| compound | symmetry | case | theory | remark | calculated band gap [eV] | experiment |
|---|---|---|---|---|---|---|
| 4H-SiC | - | ε_[0001] = -0.5%, uniaxial | r²SCAN | - | 2.64 | unstrained SiC (4H, P63mc): band gap 3.2 eV (300 K) |
| CdCoCl$_4$ | C2/m | +2.4% biaxial strain in (100), no Poisson relaxation | rev-vdW-DF2 | - | 0.40 | - |
| w-BN | P63mc | - | vdW-DF-cx | - | 5.23 | BN (hexagonal, P63/mmc): band gap 5.9 eV |
| alpha-quartz SiO$_2$ | P3$_2$21 | biaxial ε$_∥$ = +1.6%, (0001) plane | GGA-PBEsol | - | 5.77 | unstrained SiO2 (quartz, P3121): band gap 9.0 eV (approximate) |
| Hg3SeTe2 | P3m1 | - | HSEsol | - | 0.00 | - |
| zinc-blende GaAs | F-43m | +4.5% uniaxial strain along [110], other dimensions held | DFT-LDA | doubtful: so small a gap may close between the k-points | 0.05 | unstrained GaAs (sphalerite, F-43m): band gap 1.43 eV (at Γ) |
| Ti$_2$N$_2$FBr | - | 2D form | RPBE | - | 0.63 | - |
| In$_2$GaAl$_3$P$_2$N$_4$ | P1 | biaxial ε$_∥$ = +1.2%, (001) plane | GGA-PBE | - | 1.27 | - |
| Hf$_3$CN$_2$ | P2/m | biaxial ε$_∥$ = +3%, (100) plane | PBE+SOC | - | 0.00 | - |
| Ba$_2$LaTaO$_6$ | Pmm2 | external pressure of 8 GPa | HSE06@PBE | - | 3.48 | - |
| Li2NbBiO6 | R3 | - | TPSS | - | 1.55 | - |
| Ba3ZrTi2O9 | Amm2 | -1% biaxial strain in the (001) plane | DFT-LDA | - | 2.03 | - |